| compound | system | theory | result |
|---|---|---|---|
| zinc-blende AlP | manganese interstitial | r²SCAN | Bader charge of the Mn atom in charge state +2 0.91 e; Bader charge of the Mn atom in charge state +1 0.67 e; Bader charge of the Mn atom in charge state 0 0.45 e |
| zinc-blende CdTe | manganese on the cadmium site | r²SCAN+rVV10 | Bader charge of the Mn atom in charge state 0 0.99 e |
| LiNbO3-type LiTaO<sub>3</sub> | manganese on the tantalum site | r²SCAN | Bader charge of the Mn atom in charge state +2 2.16 e; Bader charge of the Mn atom in charge state -1 2.04 e; Bader charge of the Mn atom in charge state -2 1.87 e; Bader charge of the Mn atom in charge state -3 1.59 e |
| ferroelectric LiNbO<sub>3</sub> | manganese on the niobium site | r²SCAN | Bader charge of the Mn atom in charge state +2 2.15 e; Bader charge of the Mn atom in charge state +1 2.11 e; Bader charge of the Mn atom in charge state 0 2.07 e; Bader charge of the Mn atom in charge state -1 2.03 e; Bader charge of the Mn atom in charge state -2 1.87 e; Bader charge of the Mn atom in charge state -3 1.63 e |